{"compound": "HfCl2⁻ + NH3⁺ ion-pair channel of gas-phase HfCl2(NH3) under electron impact", "method": "CCSD(T)//ωB97X-D3(BJ)", "remark": "not checked against measurements", "thermochemical threshold energy at 0 K [eV]": 9.56}
{"compound": "electron-impact ion-pair formation from gas-phase CCl2I giving CClI⁺ and Cl⁻", "method": "ωB97M-V//ωB97X-D3(BJ)", "remark": "not checked against measurements", "thermochemical threshold energy at 0 K [eV]": 8.04}
{"compound": "electron-impact ion-pair formation from gas-phase RhO2 giving RhO⁺ and O⁻", "method": "ωB97M-V//ωB97X-D3(BJ)", "remark": "not checked against measurements; unsure, as CCSD(T) disagrees", "thermochemical threshold energy at 0 K [eV]": 10.86}
{"compound": "gas-phase dissociative electron attachment e⁻ + SeH(SMe) → Se(SMe) + H⁻", "method": "PBE0-D3(BJ)//ωB97X-D3(BJ)", "remark": "not checked against measurements", "thermochemical threshold energy at 0 K [eV]": 2.07}
{"compound": "the gas-phase dissociative ionization e⁻ + Pd(allyl) → Pd⁺ + allyl + 2 e⁻", "method": "PBE0-D3(BJ)//ωB97X-D3(BJ)", "remark": "not checked against measurements", "thermochemical threshold energy at 0 K [eV]": 9.97}
{"compound": "CuCl⁻ + PH3⁺ ion-pair channel of gas-phase CuCl(PH3) under electron impact", "method": "B2GP-PLYP-D3(BJ)//ωB97X-D3(BJ)", "remark": "not checked against measurements", "thermochemical threshold energy at 0 K [eV]": 10.23}
{"compound": "the gas-phase ion-pair formation e⁻ + AsH3 → AsH2⁺ + H⁻ + e⁻", "method": "PBE0-D3(BJ)//ωB97X-D3(BJ)", "remark": "not checked against measurements", "thermochemical threshold energy at 0 K [eV]": 11.94}
{"compound": "dissociative electron capture by gaseous H2NCH2CH2NH2 to give CH2NH2⁻ and CH2NH2", "system": "parent molecule: ethylenediamine", "method": "CCSD(T)//ωB97X-D3(BJ)", "remark": "not checked against measurements", "thermochemical threshold energy at 0 K [eV]": 3.73}